Calculated properties

crystal & theory & remark & helper's share of the nitride's rate & log10 of the nitride's etch rate in nm/min & log10 of the selectivity for nitride \\
\hline
HF/trifluoroacetic acid at 260 °C and 10000 Pa & B3LYP-D3(BJ) saddle energies with OrbMol vibrations in Eyring rates & the pressure is the additive's, beside 1,000 Pa of HF & 0.97 & -1.24 & 4.24 \\